r²SCAN predicts that SiAlLaOxNy glass (Si:Al:La = 76:18:6, O:N = 62:38) (remark: a learned potential made the glass) has a static relative permittivity of 7.193.
r²SCAN predicts that Si0.6Al0.27B0.13O1.8 glass (remark: a learned potential made the glass) has a static relative permittivity of 4.545.
r²SCAN gives Si0.69Zn0.31O1.69 glass (remark: a learned potential made the glass) a static relative permittivity of 6.120.
r²SCAN predicts that Nb0.55Ti0.3Ta0.15O2.35 glass (remark: a learned potential made the glass) has a static relative permittivity of 27.677.
r²SCAN gives Hf0.54Ta0.28La0.18O2.05 glass (remark: a learned potential made the glass) a static relative permittivity of 19.930.
r²SCAN predicts that SiMgOxNy glass (Si:Mg = 68:32, O:N = 60:40) (remark: a learned potential made the glass) has a static relative permittivity of 7.927.
r²SCAN predicts that Si0.53Al0.4Zr0.07O1.8 glass (remark: a learned potential made the glass) has a static relative permittivity of 5.781.
r²SCAN gives Ge0.24As0.39Se0.37 glass (remark: a learned potential made the glass) a static relative permittivity of 12.878.
r²SCAN predicts that Si-N-H glass (32 at.% N and 26 at.% H, balance Si, mass density 2.024 g cm⁻³) (remark: a learned potential made the glass) has a static relative permittivity of 7.101.
r²SCAN gives B0.6Al0.4O1.5 glass (remark: a learned potential made the glass) a static relative permittivity of 5.288.
r²SCAN predicts that In0.52Ga0.48O1.5 glass (remark: a learned potential made the glass) has a static relative permittivity of 14.175.
r²SCAN gives amorphous Sb27Ge17Se56 (remark: a learned potential made the glass) a static relative permittivity of 21.515.